HSE06 run on AuInTe2, Te_In^0 in a sheet, 32-site supercell, all Δμ = 0 relative to the elemental phases finished: defect formation energy = 2.67 eV
r2SCAN run on Sc5Si2Bi in #69, Sc_Bi^0, 32-site supercell, all Δμ = 0 relative to the elemental phases finished: defect formation energy = 3.37 eV
HSE06 run on In4GaTe3Se2 in #12, Ga_Se^0, 30-site supercell, all Δμ = 0 relative to the elemental phases (remark: doubtful: it includes the strain energy of another functional's geometry) finished: defect formation energy = 0.54 eV
PBEsol+D3(BJ) run on GaAl3PAs3 in Pmm2, neutral P-on-Ga antisite, 32-atom cell, from the pure elements (remark: doubtful: it includes the strain energy of another functional's geometry) finished: defect formation energy = 2.43 eV
r²SCAN+D4 run on Al2Te2ClI in #8, V_Te^0 (site 2 of 2), 36-site supercell, all Δμ = 0 relative to the elemental phases finished: defect formation energy = 2.82 eV
MACE-MPA-0 (machine-learned potential) run on In4GaAl2As7 in Cm, neutral As vacancy (site 1 of 7), 42-atom cell, from the pure elements finished: defect formation energy = 2.58 eV
HSE06 run on SrPt5Sb in P-1, neutral Pt-on-Sb antisite, 42-atom cell, from the pure elements (remark: doubtful: it includes the strain energy of another functional's geometry) finished: defect formation energy = 2.67 eV
revTPSS run on In2Al2PAs3 in P3m1, neutral P-on-In antisite (site 2 of 2), 32-atom cell, from the pure elements (remark: doubtful: it includes the strain energy of another functional's geometry) finished: defect formation energy = 1.77 eV
PBEsol run on Cs2NaTiF6 in #225, V_F^0, 30-site supercell, all Δμ = 0 relative to the elemental phases finished: defect formation energy = 6.04 eV
optB88-vdW run on Sc3SiC in #221, C_Si^0, 35-site supercell, all Δμ = 0 relative to the elemental phases (remark: doubtful: it includes the strain energy of another functional's geometry) finished: defect formation energy = 3.60 eV
PBEsol run on BaPbI, V_Pb^0 in a sheet, 24-site supercell, all Δμ = 0 relative to the elemental phases (remark: doubtful) finished: defect formation energy = 1.19 eV
PBEsol run on In4P2AsSb in Cm, neutral In vacancy (site 2 of 8), 32-atom cell, from the pure elements (remark: doubtful) finished: defect formation energy = 2.73 eV